Simulation summary

rutile vanadium dioxide (P42/mnm), substitutional Mo on the vanadium site, 1 out of 8 / DFT-r2SCAN / density of electronic states g(E) within roughly 0.4 eV on either side of the Fermi level: 0.370 states/eV per atom / electron spin polarization in an energy window around EF: 97.07 % / net magnetic moment of the simulation cell (spin only): 9 μB / largest local magnetic moment (spin contribution): 1.225 μB